First-principles data

pristine (010) facet of β-phase Ga$_2$O$_3$, Si atom (in SiH3; bonded to 3 H, and to O of the surface) of reacted SiH4 (split into SiH3 (on O) and H (on Ga)), adsorption density 0.73 nm⁻²
functional: PBEsol ΔSCF on r2SCAN+rVV10 geometries
remark: its lab check passed, but had no case like this; the surface is metastable, as it has a lower form; other products may be lower
core-level Si 2p3/2 binding energy (from the vacuum level of the adsorbate-free surface, calibrated to one measured line): 107.00 eV

pristine (0001) facet of β-phase Si$_3$N$_4$, surface Si atom (bonded to 3 N, and to F of the adsorbate; 0.2 Å below the adsorbate-free surface's top heavy atom; one of 2 alike) beside reacted CHF3 (split into CHF (on N) and 2 × F (on Si)), adsorption density 0.67 nm⁻²
functional: r2SCAN ΔSCF on r2SCAN+rVV10 geometries
remark: its lab check passed, but had no case like this; the surface is metastable, as it has a lower form; other products may be lower
core-level Si 2p3/2 binding energy (from the vacuum level of the adsorbate-free surface, calibrated to one measured line): 106.81 eV
core-level Si 2p3/2 binding-energy shift (relative to the substrate's own line): 0.00 eV
initial-state part of the Si 2p3/2 shift (relative to the substrate's own line): -0.32 eV
final-state (screening) part of the Si 2p3/2 shift (relative to the substrate's own line): 0.32 eV

(2×1)-reconstructed Si$_{0.5}$Ge$_{0.5}$(100) with each dimer atom capped by a single Cl, surface Si atom (bonded to Si and 2 Ge, and to C of the adsorbate; 2.0 Å below the adsorbate-free surface's top heavy atom) beside reacted AlEt3 (split into C4H10AlCl (with Cl from the slab, with no bond to the surface) and C2H5 (on Si)), adsorption density 0.82 nm⁻²
functional: PBEsol ΔSCF on r2SCAN+rVV10 geometries
remark: its lab check passed, but had no case like this; one random arrangement of the alloy; other products may be lower
core-level Si 2p3/2 binding energy (from the vacuum level of the adsorbate-free surface, calibrated to one measured line): 105.36 eV
core-level Si 2p3/2 binding-energy shift (relative to the substrate's own line): -0.01 eV

bare hexagonal La2O3(0001), Si atom (in SiH3; bonded to 3 H, and to 2 La of the surface) of reacted Si2H6 (split into SiH3 (on O) and SiH3 (on La)), coverage 0.83 per nm²
functional: r2SCAN ΔSCF on r2SCAN+rVV10 geometries
remark: its lab check passed, but had no case like this; other products may be lower; a little less sure, as it converged slowly
core-level Si 2p3/2 binding energy (from the vacuum level of the adsorbate-free surface, calibrated to one measured line): 103.72 eV

amorphous HfO2 with 6.7 F per nm², Si atom (bonded to N and 3 C; one of 2 alike) of intact adsorbed SiMe3(NHSiMe3), coverage 0.84 per nm²
functional: HSE06 ΔSCF on r2SCAN+rVV10 geometries
remark: its lab check passed, but had no case like this; one small patch, and a learned potential made the glass; the surface is metastable, as it has a lower form
core-level Si 2p3/2 binding energy (from the vacuum level of the adsorbate-free surface, calibrated to one measured line): 106.37 eV

Si(100)-(2×1):H,OH with one of each on every dimer and all OH along the same edge of the row, surface Si atom (bonded to H and 2 Si, and to Ge of the adsorbate; 1.5 Å below the adsorbate-free surface's top heavy atom) beside reacted GeCl4 (split into Cl3Ge (on Si) and Cl (on Si)), adsorption density 0.85 nm⁻²
functional: r2SCAN ΔSCF on r2SCAN+rVV10 geometries
remark: its lab check passed, but had no case like this; the surface is metastable, as it has a lower form; includes a rearrangement of the slab; other products may be lower
core-level Si 2p3/2 binding energy (from the vacuum level of the adsorbate-free surface, calibrated to one measured line): 104.24 eV
core-level Si 2p3/2 binding-energy shift (relative to the substrate's own line): 0.67 eV
initial-state part of the Si 2p3/2 shift (relative to the substrate's own line): 0.44 eV
final-state (screening) part of the Si 2p3/2 shift (relative to the substrate's own line): 0.23 eV

adsorbate-free Mo (110) facet, Si atom (bonded to 2 Cl, and to 3 Mo of the surface) of intact adsorbed SiCl2, adsorption density 0.89 nm⁻²
functional: RPBE ΔSCF on r2SCAN+rVV10 geometries
remark: its lab check passed, but had no case like this; at best metastable, as a reacted form is lower
core-level Si 2p3/2 binding energy (from the Fermi level, calibrated to one measured line): 100.06 eV

clean (001) face of TiSi$_2$ in the C54 structure, surface Si atom (bonded to 2 Si and 4 Ti, and to P of the adsorbate; 0.1 Å below the adsorbate-free surface's top heavy atom; one of 2 alike) beside reacted PCl3 (split into P (on Si and Ti) and 3 × Cl (on Ti)), adsorption density 0.64 nm⁻²
functional: RPBE ΔSCF on r2SCAN+rVV10 geometries
remark: its lab check passed, but had no case like this; the thin slab distorts; the surface is metastable, as it has a lower form; other products may be lower
core-level Si 2p3/2 binding energy (from the Fermi level, calibrated to one measured line): 99.42 eV
core-level Si 2p3/2 binding-energy shift (relative to the substrate's own line): 0.34 eV

hydroxyl-covered monoclinic ZrO$_2$(-111) with a bridging OH density of 4.5 × 10¹⁴ cm⁻², Si atom (bonded to 2 H and N, and to 2 O of the surface) of intact adsorbed SiH3(NiPr2), adsorption density 0.75 nm⁻²
functional: PBEsol ΔSCF on r2SCAN+rVV10 geometries
remark: its lab check passed, but had no case like this; a bond of the surface opens
core-level Si 2p3/2 binding energy (from the vacuum level of the adsorbate-free surface, calibrated to one measured line): 105.37 eV